Computed values

We ran r2SCAN+rVV10 on an ultrathin sheet of MnAs2F12 in P-1, No. 2 (layer count 1) and found that its average nearest-neighbor distance is 1.764 angstrom, its thickness d from the bottommost to the topmost atom is 6.950 angstrom, its unit-cell edge length a is 4.866 angstrom and its unit-cell parameter b is 5.298 angstrom.
We ran r2SCAN meta-GGA on the (010) surface of LiFePb2O6 in C2/c (7.9 Å film) (remark: not the ground state) and found that its average nearest-neighbor distance is 1.908 angstrom, its film thickness (nucleus to nucleus) is 6.139 angstrom and its shortest nearest-neighbor distance is 1.756 angstrom.
When the (100) surface of FePt3 in I4/mmm (7.7 Å film) is calculated with r2SCAN meta-GGA, the average nearest-neighbor distance is 2.644 angstrom, the film thickness (nucleus to nucleus) is 5.864 angstrom and the shortest nearest-neighbor distance is 2.620 angstrom.
When the (11-20) surface of Zr2TaSiC4 in P3m1 (5.1 Å film) is calculated with r2SCAN meta-GGA, the average nearest-neighbor distance is 2.000 angstrom, the film thickness (nucleus to nucleus) is 3.671 angstrom and the shortest nearest-neighbor distance is 1.833 angstrom.
We ran DFT (PBEsol) on a (001)-oriented film of VRh (slab thickness of about 13 Å, indexed in the ordered cell, Rh atoms nearest the surface replaced with Ir) and found that its average nearest-neighbor distance is 2.545 angstrom, its thickness d from the bottommost to the topmost atom is 10.67 angstrom and its nearest-neighbour distance from a substitution site to the rest of the slab is 2.569 angstrom.
We ran r2SCAN meta-GGA on NbNi2Al5(100) in I4/mmm, No. 139 (t_film = 3.9 Å) and found that its average nearest-neighbor distance is 2.426 angstrom, its film thickness (nucleus to nucleus) is 2.115 angstrom and its shortest nearest-neighbor distance is 2.358 angstrom.
When AlB2-type zirconium diboride(10-11) (t_film = 10.8 Å) is calculated with r2SCAN meta-GGA, the average nearest-neighbor distance is 2.026 angstrom, the film thickness (nucleus to nucleus) is 9.124 angstrom and the shortest nearest-neighbor distance is 1.776 angstrom.
We ran r2SCAN meta-GGA on the (11-20) surface of La2GaTe in R-3m (4.3 Å film) and found that its average nearest-neighbor distance is 2.966 angstrom, its film thickness (nucleus to nucleus) is 2.592 angstrom and its shortest nearest-neighbor distance is 2.896 angstrom.